Relaxed structures from a DFT study of Al on Si's site next to interstitial O in SiC (P63mc)

They can include metastable forms and reference structures, such as a clean host or a free molecule. Learned potentials proposed many of the starting structures, and made any amorphous part.

A periodic cell (AlC200OSi199, charge +1), relaxed in r2SCAN:
401
Lattice="15.3894 0 0 -7.6947 13.3276 0 0 0 20.1543" pbc="T T T"
Si 6.155 0 -0.001
Si 4.617 2.664 0.001
Si 7.694 2.664 0.001
Si -3.078 5.331 0
Si -0.001 5.331 0
Si 3.077 5.33 0
Si 6.156 5.328 0
Si 9.234 5.33 0
Si -4.615 7.997 -0.001
Si -1.539 7.997 0.002
Si 1.537 7.997 -0.001
Si -3.077 10.664 -0.001
Si -0.001 10.664 -0.001
C 0.005 0.011 1.874
C 3.079 0.005 1.886
C 6.155 0.004 1.889
C 9.232 0.005 1.886
C 12.306 0.011 1.874
C -1.539 2.673 1.882
C 1.541 2.672 1.886
C 4.617 2.669 1.89
C 7.694 2.669 1.89
C 10.77 2.672 1.886
C -3.079 5.336 1.889
C 0 5.336 1.889
C 3.079 5.334 1.889
C 6.156 5.333 1.889
C 9.233 5.334 1.889
C -4.616 8.001 1.887
C -1.539 8 1.891
C 1.537 8.001 1.887
C 4.616 8 1.884
C 7.695 8 1.884
C -6.153 10.668 1.881
C -3.077 10.667 1.888
C -0.001 10.667 1.888
C 3.075 10.668 1.881
C 6.156 10.672 1.879
Si 0.001 1.788 2.509
Si 3.078 1.782 2.517
Si 6.156 1.78 2.519
Si 9.233 1.782 2.517
Si 12.31 1.788 2.509
Si -1.539 4.449 2.516
Si 1.539 4.448 2.516
Si 4.617 4.445 2.518
Si 7.694 4.445 2.518
Si 10.772 4.448 2.517
Si -3.078 7.113 2.519
Si -0.001 7.113 2.519
Si 3.075 7.112 2.509
Si 6.155 7.11 2.506
Si 9.236 7.112 2.509
Si -4.615 9.778 2.514
Si -1.539 9.778 2.518
Si 1.537 9.778 2.514
Si 4.613 9.781 2.499
Si 7.698 9.781 2.499
Si -6.155 12.446 2.51
Si -3.078 12.444 2.517
Si -0.001 12.444 2.517
Si 3.077 12.446 2.51
Si 6.155 12.462 2.487
C 0.002 1.798 4.403
C 3.078 1.785 4.414
C 6.156 1.782 4.416
C 9.233 1.785 4.414
C 12.309 1.798 4.403
C 4.617 4.449 4.417
C 7.694 4.449 4.417
C -1.539 4.455 4.413
C 1.541 4.454 4.413
C 10.77 4.454 4.413
C -3.079 7.117 4.416
C 0 7.117 4.416
C 3.073 7.114 4.407
C 6.155 7.113 4.404
C 9.238 7.114 4.407
C -4.616 9.78 4.409
C -1.539 9.78 4.414
C 1.537 9.78 4.409
C 4.616 9.787 4.393
C 7.695 9.787 4.393
C -6.156 12.449 4.407
C -3.078 12.445 4.414
C 0 12.445 4.414
C 3.078 12.449 4.407
C 6.156 12.486 4.368
Si 0.003 0.026 5.016
Si 3.078 0.007 5.034
Si 6.155 0.005 5.036
Si 9.233 0.007 5.034
Si 12.308 0.026 5.016
Si -1.539 2.68 5.03
Si 1.541 2.678 5.032
Si 4.617 2.67 5.036
Si 7.694 2.67 5.036
Si 10.77 2.678 5.032
Si -3.079 5.34 5.036
Si 0 5.34 5.036
Si 3.078 5.338 5.034
Si 6.156 5.335 5.033
Si 9.233 5.338 5.034
Si -4.615 8.006 5.036
Si -1.539 8.004 5.037
Si 1.537 8.006 5.036
Si 4.608 8.003 4.995
Si 7.703 8.003 4.995
Si -6.152 10.671 5.024
Si -3.077 10.669 5.035
Si -0.001 10.669 5.035
Si 3.073 10.671 5.024
Si 6.156 10.722 4.952
C 6.155 10.762 6.813
C 0.004 0.035 6.9
C 3.078 0.006 6.925
C 6.156 0.004 6.927
C 9.233 0.006 6.925
C 12.307 0.035 6.9
C -1.539 2.683 6.92
C 1.543 2.683 6.922
C 4.617 2.672 6.928
C 7.694 2.672 6.928
C 10.768 2.683 6.922
C -3.08 5.342 6.927
C 0.002 5.342 6.927
C 3.083 5.347 6.928
C 6.155 5.339 6.934
C 9.228 5.347 6.928
C -1.539 8.003 6.929
C 1.547 8.005 6.931
C 4.625 8.014 6.909
C 7.686 8.014 6.909
C 10.764 8.005 6.931
C -6.151 10.667 6.915
C -3.077 10.666 6.925
C -0.001 10.666 6.925
C 3.073 10.667 6.915
Si 6.155 8.986 7.233
Si 1.544 0.909 7.549
Si 10.767 0.909 7.549
Si 13.85 0.907 7.543
Si 4.59 11.597 7.524
Si 7.721 11.597 7.524
Si 4.617 0.891 7.557
Si 7.694 0.891 7.557
Si 0.001 3.565 7.555
Si 3.08 3.563 7.555
Si 6.155 3.553 7.559
Si 9.231 3.563 7.555
Si 12.31 3.565 7.555
Si -1.539 6.227 7.558
Si 1.539 6.227 7.558
Si 4.622 6.226 7.553
Si 7.689 6.226 7.553
Si 10.772 6.227 7.558
Si -3.079 8.892 7.557
Si 0 8.892 7.557
Si 3.083 8.898 7.556
Si 9.228 8.898 7.556
Si -4.613 11.556 7.557
Si -1.539 11.554 7.557
Si 1.534 11.556 7.557
O 6.155 9.414 8.902
C 1.558 0.919 9.445
C 10.753 0.919 9.445
C 13.85 0.897 9.442
C 4.511 11.635 9.391
C 7.8 11.635 9.391
C 4.618 0.885 9.453
C 7.693 0.885 9.453
C 6.156 3.54 9.457
C 0 3.559 9.452
C 3.08 3.55 9.453
C 9.231 3.55 9.453
C 12.311 3.559 9.452
C -1.539 6.222 9.455
C 1.536 6.219 9.458
C 4.606 6.168 9.461
C 7.705 6.168 9.461
C 10.775 6.219 9.458
C -3.078 8.886 9.455
C -0.001 8.886 9.455
C 3.094 8.879 9.466
C 9.217 8.879 9.466
C -4.602 11.544 9.453
C -1.539 11.548 9.453
C 1.524 11.544 9.453
C 6.156 8.462 9.828
Si 0.029 0.034 10.056
Si 3.079 -0.001 10.073
Si 9.232 -0.001 10.073
Si 12.282 0.034 10.056
Si -1.539 2.669 10.073
Si 1.539 2.673 10.078
Si 4.614 2.655 10.081
Si 7.697 2.655 10.081
Si 10.772 2.673 10.078
Si -3.072 5.33 10.081
Si -0.006 5.33 10.081
Si 3.047 5.3 10.092
Si 6.156 5.296 10.097
Si 9.264 5.3 10.092
Si -4.602 7.993 10.087
Si -1.539 7.995 10.08
Si 1.524 7.993 10.087
Si -6.154 10.681 10.072
Si -3.073 10.663 10.079
Si -0.006 10.663 10.079
Si 3.075 10.681 10.072
Al 6.156 10.93 10.062
Si -1.539 13.324 10.077
Si 4.458 7.863 10.225
Si 7.853 7.863 10.225
C 1.535 2.655 11.967
C 4.615 2.656 11.968
C 7.696 2.656 11.968
C 10.776 2.655 11.967
C 13.85 2.658 11.963
C -0.003 5.324 11.97
C 3.066 5.313 11.979
C 6.155 5.314 11.98
C 9.245 5.313 11.979
C 12.314 5.324 11.97
C -1.539 7.992 11.968
C 1.534 7.986 11.977
C 10.777 7.986 11.977
C 6.155 10.589 12.008
C -3.077 10.655 11.968
C -0.001 10.655 11.968
C 3.08 10.651 11.964
C 9.231 10.651 11.964
C -4.619 13.319 11.963
C -1.539 13.321 11.966
C 1.54 13.319 11.963
C 4.618 13.315 11.954
C 7.693 13.315 11.954
C 4.58 7.946 12.068
C 7.731 7.946 12.068
Si -0.004 1.765 12.595
Si 3.074 1.766 12.598
Si 6.155 1.767 12.6
Si 9.237 1.766 12.598
Si 12.315 1.765 12.595
Si -1.539 4.433 12.6
Si 1.527 4.425 12.607
Si 4.61 4.425 12.61
Si 7.701 4.425 12.61
Si 10.784 4.425 12.607
Si -3.07 7.1 12.605
Si -0.008 7.1 12.605
Si 6.155 7.071 12.65
Si -4.614 9.768 12.602
Si -1.539 9.769 12.602
Si 1.536 9.768 12.602
Si 4.602 9.754 12.62
Si 7.709 9.754 12.62
Si -6.157 12.43 12.595
Si -3.078 12.433 12.597
Si 0 12.433 12.597
Si 3.078 12.43 12.595
Si 6.156 12.424 12.589
Si 3.037 7.072 12.656
Si 9.274 7.072 12.656
C -0.002 1.766 14.49
C 3.076 1.769 14.493
C 6.156 1.77 14.494
C 9.235 1.769 14.493
C 12.313 1.766 14.49
C -1.539 4.434 14.494
C 1.534 4.431 14.499
C 4.614 4.434 14.502
C 7.697 4.434 14.502
C 10.777 4.431 14.499
C -3.075 7.101 14.498
C -0.004 7.101 14.498
C 3.062 7.09 14.53
C 6.156 7.093 14.525
C 9.249 7.09 14.53
C -4.616 9.765 14.496
C -1.539 9.767 14.495
C 1.537 9.765 14.496
C 4.61 9.758 14.51
C 7.701 9.758 14.51
C -6.156 12.429 14.49
C -3.078 12.433 14.492
C 0 12.433 14.492
C 3.077 12.429 14.49
C 6.156 12.423 14.486
Si 1.536 2.654 15.118
Si 4.615 2.655 15.12
Si 7.696 2.655 15.12
Si 10.775 2.654 15.118
Si 13.85 2.657 15.116
Si -0.003 5.323 15.121
Si 3.071 5.313 15.135
Si 6.156 5.314 15.134
Si 9.24 5.313 15.135
Si 12.314 5.323 15.121
Si -4.606 7.991 15.132
Si -1.539 7.992 15.122
Si 1.528 7.991 15.132
Si 4.609 7.984 15.136
Si 7.702 7.984 15.136
Si 6.155 10.648 15.12
Si -6.151 10.655 15.123
Si -3.077 10.657 15.118
Si -0.002 10.657 15.118
Si 3.073 10.655 15.123
Si -4.617 13.32 15.116
Si -1.539 13.321 15.117
Si 1.538 13.32 15.116
Si 4.615 13.318 15.112
Si 7.696 13.318 15.112
C 1.538 2.66 17.005
C 4.616 2.659 17.007
C 7.695 2.659 17.007
C 10.773 2.66 17.005
C 13.85 2.661 17.003
C -0.001 5.327 17.008
C 3.076 5.322 17.016
C 6.156 5.322 17.016
C 9.235 5.322 17.016
C 12.312 5.327 17.008
C -4.613 7.994 17.015
C -1.539 7.994 17.009
C 1.535 7.994 17.015
C 4.614 7.99 17.017
C 7.697 7.99 17.017
C -6.154 10.658 17.008
C -3.077 10.659 17.006
C -0.001 10.659 17.006
C 3.075 10.658 17.008
C 6.156 10.656 17.006
C -4.617 13.323 17.003
C -1.539 13.323 17.005
C 1.538 13.323 17.003
C 4.617 13.321 17
C 7.694 13.321 17
Si 1.539 0.884 17.632
Si 4.617 0.883 17.636
Si 7.694 0.883 17.636
Si 10.772 0.884 17.632
Si 13.85 0.885 17.631
Si -0.001 3.55 17.635
Si 3.077 3.546 17.64
Si 6.156 3.545 17.641
Si 9.234 3.546 17.64
Si 12.312 3.55 17.635
Si -1.539 6.217 17.639
Si 1.537 6.215 17.641
Si 4.615 6.212 17.643
Si 7.695 6.212 17.643
Si 10.774 6.215 17.641
Si -3.076 8.884 17.641
Si -0.003 8.884 17.641
Si 3.075 8.882 17.641
Si 6.155 8.88 17.64
Si 9.236 8.882 17.641
Si -4.615 11.548 17.636
Si -1.539 11.548 17.636
Si 1.537 11.548 17.636
Si 4.616 11.547 17.633
Si 7.695 11.547 17.633
C 1.541 0.89 19.525
C 4.617 0.888 19.531
C 7.694 0.888 19.531
C 10.77 0.89 19.525
C 13.85 0.89 19.524
C 0 3.555 19.53
C 3.079 3.552 19.533
C 6.156 3.551 19.534
C 9.232 3.552 19.533
C 12.311 3.555 19.53
C -1.539 6.22 19.533
C 1.538 6.219 19.534
C 4.617 6.218 19.535
C 7.694 6.218 19.535
C 10.773 6.219 19.534
C -3.077 8.886 19.534
C -0.002 8.886 19.534
C 3.076 8.885 19.533
C 6.156 8.885 19.532
C 9.235 8.885 19.533
C -4.615 11.552 19.53
C -1.539 11.551 19.531
C 1.537 11.552 19.53
C 4.615 11.552 19.526
C 7.696 11.552 19.526
Si 0.002 0.004 20.143
Si 12.309 0.004 20.143
Si -1.539 2.667 20.149
Si 4.616 7.996 20.15
Si 7.695 7.996 20.15
Si -6.154 10.665 20.148
Si 3.076 10.665 20.148
Si 6.156 10.665 20.145
Si 3.079 0.001 20.151
Si 9.232 0.001 20.151
Si 1.539 2.666 20.151
Si 10.772 2.666 20.151

A periodic cell (AlC200OSi199, net moment 1 μB), relaxed in r2SCAN:
401
Lattice="15.3894 0 0 -7.6947 13.3276 0 0 0 20.1543" pbc="T T T"
Si 6.155 0.001 0
Si 4.617 2.665 0.001
Si 7.694 2.665 0.001
Si -3.078 5.332 0
Si -0.001 5.332 0
Si 3.078 5.33 0
Si 6.155 5.329 0
Si 9.233 5.33 0
Si -4.616 7.998 -0.001
Si -1.539 7.998 0.002
Si 1.537 7.998 -0.001
Si -3.077 10.664 0
Si -0.002 10.664 0
C 0.006 0.012 1.872
C 3.079 0.005 1.886
C 6.155 0.004 1.889
C 9.232 0.005 1.886
C 12.305 0.012 1.872
C -1.539 2.673 1.882
C 1.541 2.672 1.886
C 4.617 2.669 1.891
C 7.693 2.669 1.891
C 10.769 2.672 1.886
C -3.079 5.336 1.889
C 0 5.336 1.889
C 3.078 5.334 1.888
C 6.155 5.333 1.888
C 9.232 5.334 1.888
C -4.616 8.001 1.887
C -1.539 8 1.891
C 1.537 8.001 1.887
C 4.616 8 1.882
C 7.695 8 1.882
C -6.153 10.669 1.88
C -3.077 10.667 1.888
C -0.002 10.667 1.888
C 3.074 10.669 1.88
C 6.155 10.673 1.877
Si 0.001 1.788 2.51
Si 3.078 1.782 2.518
Si 6.155 1.78 2.521
Si 9.233 1.782 2.518
Si 12.31 1.788 2.51
Si -1.539 4.449 2.518
Si 1.539 4.448 2.518
Si 4.617 4.446 2.52
Si 7.694 4.446 2.52
Si 10.771 4.448 2.518
Si -3.078 7.113 2.52
Si -0.001 7.113 2.52
Si 3.075 7.112 2.511
Si 6.155 7.111 2.508
Si 9.236 7.112 2.511
Si -4.616 9.778 2.515
Si -1.539 9.778 2.519
Si 1.537 9.778 2.515
Si 4.613 9.781 2.499
Si 7.698 9.781 2.499
Si -6.156 12.446 2.511
Si -3.078 12.444 2.519
Si -0.001 12.444 2.519
Si 3.077 12.446 2.511
Si 6.155 12.464 2.485
C 0.002 1.798 4.402
C 3.078 1.784 4.414
C 6.155 1.782 4.417
C 9.233 1.784 4.414
C 12.308 1.798 4.402
C 4.617 4.449 4.418
C 7.693 4.449 4.418
C -1.539 4.455 4.413
C 1.541 4.454 4.414
C 10.77 4.454 4.414
C -3.079 7.116 4.416
C 0 7.116 4.416
C 3.073 7.114 4.406
C 6.155 7.113 4.404
C 9.237 7.114 4.406
C -4.616 9.78 4.409
C -1.539 9.779 4.414
C 1.537 9.78 4.409
C 4.616 9.787 4.389
C 7.695 9.787 4.389
C -6.157 12.449 4.407
C -3.079 12.445 4.414
C 0 12.445 4.414
C 3.078 12.449 4.407
C 6.155 12.49 4.36
Si 6.155 10.727 4.946
Si 0.001 0.025 5.017
Si 3.077 0.006 5.036
Si 6.155 0.004 5.039
Si 9.234 0.006 5.036
Si 12.31 0.025 5.017
Si -1.539 2.679 5.032
Si 1.54 2.678 5.034
Si 4.616 2.67 5.04
Si 7.694 2.67 5.04
Si 10.771 2.678 5.034
Si -3.079 5.34 5.038
Si 0 5.34 5.038
Si 3.078 5.338 5.038
Si 6.155 5.337 5.04
Si 9.232 5.338 5.038
Si -4.617 8.006 5.038
Si -1.539 8.004 5.039
Si 1.538 8.006 5.038
Si 4.608 8.002 5.001
Si 7.703 8.002 5.001
Si -6.154 10.67 5.026
Si -3.078 10.668 5.037
Si -0.001 10.668 5.037
Si 3.075 10.67 5.026
C 6.155 10.772 6.789
C 0.004 0.035 6.9
C 3.077 0.005 6.926
C 6.155 0.003 6.927
C 9.234 0.005 6.926
C 12.307 0.035 6.9
C -1.539 2.682 6.92
C 1.542 2.682 6.922
C 4.617 2.67 6.929
C 7.694 2.67 6.929
C 10.769 2.682 6.922
C -3.08 5.341 6.927
C 0.001 5.341 6.927
C 3.083 5.345 6.929
C 6.155 5.338 6.937
C 9.228 5.345 6.929
C -1.539 8.002 6.929
C 1.547 8.004 6.931
C 4.625 8.011 6.906
C 7.686 8.011 6.906
C 10.764 8.004 6.931
C -6.154 10.667 6.914
C -3.078 10.665 6.926
C -0.001 10.665 6.926
C 3.075 10.667 6.914
Si 6.155 8.993 7.243
Si 13.85 0.905 7.547
Si 4.597 11.594 7.528
Si 7.713 11.594 7.528
Si 1.541 0.906 7.552
Si 4.616 0.89 7.558
Si 7.694 0.89 7.558
Si 10.769 0.906 7.552
Si 0 3.564 7.556
Si 3.079 3.562 7.559
Si 6.155 3.554 7.563
Si 9.232 3.562 7.559
Si 12.31 3.564 7.556
Si -1.539 6.225 7.559
Si 1.54 6.226 7.561
Si 4.622 6.228 7.566
Si 7.689 6.228 7.566
Si 10.77 6.226 7.561
Si -3.081 8.89 7.559
Si 0.002 8.89 7.559
Si 3.088 8.897 7.56
Si 9.222 8.897 7.56
Si -4.616 11.554 7.558
Si -1.539 11.552 7.559
Si 1.537 11.554 7.558
O 6.155 9.464 8.841
C 1.553 0.913 9.448
C 10.757 0.914 9.448
C 13.85 0.897 9.444
C 4.519 11.633 9.395
C 7.791 11.633 9.395
C 4.618 0.882 9.453
C 7.693 0.882 9.453
C 3.073 3.54 9.455
C 6.155 3.538 9.458
C 9.237 3.54 9.455
C 0 3.558 9.453
C 12.311 3.558 9.453
C -1.539 6.22 9.455
C 1.537 6.216 9.459
C 4.589 6.157 9.467
C 7.721 6.157 9.467
C 10.774 6.216 9.459
C -3.079 8.882 9.456
C 0.001 8.882 9.456
C 3.096 8.876 9.465
C 9.215 8.876 9.465
C -4.604 11.542 9.453
C -1.539 11.545 9.454
C 1.525 11.542 9.453
C 6.155 8.497 9.816
Si 0.022 0.022 10.059
Si 12.288 0.022 10.059
Si -1.539 2.666 10.074
Si 1.538 2.666 10.078
Si 4.613 2.654 10.079
Si 7.697 2.654 10.079
Si 10.773 2.666 10.078
Si -3.075 5.329 10.08
Si -0.004 5.329 10.08
Si 3.054 5.294 10.088
Si 6.155 5.302 10.091
Si 9.257 5.294 10.088
Si -4.613 7.992 10.085
Si -1.539 7.994 10.08
Si 1.534 7.992 10.085
Si -6.163 10.678 10.068
Si -3.075 10.661 10.078
Si -0.004 10.661 10.078
Si 3.084 10.678 10.068
Al 6.155 10.86 10.064
Si -4.618 13.324 10.073
Si -1.539 13.321 10.077
Si 1.539 13.324 10.073
Si 4.497 7.868 10.205
Si 7.813 7.868 10.205
C 1.534 2.655 11.968
C 4.614 2.655 11.969
C 7.696 2.655 11.969
C 10.777 2.655 11.968
C 13.85 2.659 11.965
C -0.003 5.324 11.97
C 3.066 5.312 11.98
C 6.155 5.314 11.979
C 9.245 5.312 11.98
C 12.313 5.324 11.97
C -1.539 7.991 11.969
C 1.535 7.986 11.976
C 10.775 7.986 11.976
C 6.155 10.623 12.022
C -3.078 10.655 11.968
C -0.001 10.655 11.968
C 3.081 10.651 11.964
C 9.229 10.651 11.964
C -4.62 13.319 11.964
C -1.539 13.32 11.966
C 1.541 13.319 11.964
C 4.618 13.318 11.959
C 7.692 13.318 11.959
C 4.579 7.947 12.058
C 7.732 7.947 12.058
Si -0.004 1.764 12.595
Si 3.073 1.766 12.597
Si 6.155 1.768 12.598
Si 9.237 1.766 12.597
Si 12.315 1.764 12.595
Si -1.539 4.434 12.599
Si 1.53 4.426 12.606
Si 4.611 4.428 12.606
Si 7.7 4.428 12.606
Si 10.781 4.426 12.606
Si -3.074 7.101 12.602
Si -0.005 7.101 12.602
Si 3.047 7.077 12.649
Si 6.155 7.079 12.639
Si 9.263 7.077 12.649
Si -4.619 9.767 12.598
Si -1.539 9.768 12.599
Si 1.54 9.767 12.598
Si 4.615 9.757 12.613
Si 7.696 9.757 12.613
Si -6.161 12.429 12.593
Si -3.08 12.432 12.596
Si 0.001 12.432 12.596
Si 3.082 12.429 12.593
Si 6.155 12.417 12.598
C -0.002 1.768 14.492
C 3.076 1.769 14.493
C 6.155 1.771 14.494
C 9.235 1.769 14.493
C 12.312 1.768 14.492
C -1.539 4.435 14.495
C 1.534 4.432 14.5
C 4.614 4.434 14.501
C 7.697 4.434 14.501
C 10.777 4.432 14.5
C -3.075 7.101 14.498
C -0.004 7.101 14.498
C 3.061 7.09 14.528
C 6.155 7.094 14.522
C 9.249 7.09 14.528
C -4.617 9.765 14.496
C -1.539 9.768 14.495
C 1.538 9.765 14.496
C 4.609 9.759 14.509
C 7.701 9.759 14.509
C -6.157 12.43 14.491
C -3.079 12.433 14.492
C 0 12.433 14.492
C 3.078 12.43 14.491
C 6.155 12.432 14.497
Si 1.536 2.656 15.117
Si 4.615 2.656 15.118
Si 7.696 2.656 15.118
Si 10.775 2.656 15.117
Si 13.85 2.658 15.115
Si -0.003 5.324 15.12
Si 3.071 5.316 15.132
Si 6.155 5.318 15.129
Si 9.239 5.316 15.132
Si 12.313 5.324 15.12
Si -4.609 7.991 15.129
Si -1.539 7.992 15.12
Si 1.53 7.991 15.129
Si 4.609 7.986 15.131
Si 7.701 7.986 15.131
Si -3.078 10.657 15.116
Si -0.001 10.657 15.116
Si 3.076 10.654 15.12
Si 6.155 10.651 15.116
Si 9.234 10.654 15.12
Si -4.619 13.32 15.114
Si -1.539 13.321 15.115
Si 1.54 13.32 15.114
Si 4.617 13.32 15.114
Si 7.693 13.32 15.114
C 1.538 2.661 17.005
C 4.616 2.66 17.007
C 7.694 2.66 17.007
C 10.772 2.661 17.005
C 13.85 2.662 17.004
C -3.078 5.328 17.008
C -0.001 5.328 17.008
C 3.076 5.322 17.016
C 6.155 5.323 17.014
C 9.234 5.322 17.016
C -4.613 7.994 17.015
C -1.539 7.994 17.009
C 1.534 7.994 17.015
C 4.614 7.99 17.016
C 7.696 7.99 17.016
C -6.154 10.659 17.008
C -3.078 10.659 17.006
C -0.001 10.659 17.006
C 3.075 10.659 17.008
C 6.155 10.657 17.006
C -4.617 13.324 17.003
C -1.539 13.324 17.005
C 1.538 13.324 17.003
C 4.615 13.324 17.004
C 7.695 13.324 17.004
Si 1.539 0.885 17.632
Si 4.616 0.884 17.635
Si 7.694 0.884 17.635
Si 10.771 0.885 17.632
Si 13.85 0.885 17.631
Si 3.077 3.547 17.639
Si 6.155 3.547 17.639
Si 9.233 3.547 17.639
Si -0.001 3.551 17.635
Si 12.311 3.551 17.635
Si -1.539 6.217 17.638
Si 1.537 6.216 17.64
Si 4.616 6.213 17.641
Si 7.695 6.213 17.641
Si 10.773 6.216 17.64
Si -3.076 8.884 17.64
Si -0.003 8.884 17.64
Si 3.075 8.883 17.639
Si 6.155 8.881 17.637
Si 9.235 8.883 17.639
Si -4.616 11.548 17.635
Si -1.539 11.548 17.635
Si 1.537 11.548 17.635
Si 4.616 11.547 17.632
Si 7.695 11.547 17.632
C 1.542 0.891 19.526
C 4.617 0.889 19.531
C 7.693 0.889 19.531
C 10.769 0.891 19.526
C 13.85 0.891 19.525
C 0 3.555 19.53
C 3.079 3.553 19.533
C 6.155 3.552 19.534
C 9.232 3.553 19.533
C 12.31 3.555 19.53
C -1.539 6.221 19.533
C 1.538 6.22 19.534
C 4.617 6.218 19.534
C 7.694 6.218 19.534
C 10.772 6.22 19.534
C -3.077 8.887 19.534
C -0.002 8.887 19.534
C 3.076 8.886 19.532
C 6.155 8.886 19.531
C 9.234 8.886 19.532
C -4.615 11.552 19.529
C -1.539 11.552 19.531
C 1.536 11.552 19.529
C 4.615 11.552 19.526
C 7.696 11.552 19.526
Si 0.003 0.004 20.143
Si 12.308 0.004 20.143
Si -1.539 2.668 20.149
Si 4.616 7.997 20.149
Si 7.695 7.997 20.149
Si -6.154 10.665 20.148
Si 3.075 10.665 20.148
Si 6.155 10.665 20.145
Si 3.079 0.002 20.152
Si 9.232 0.002 20.152
Si 1.54 2.667 20.152
Si 10.771 2.667 20.152
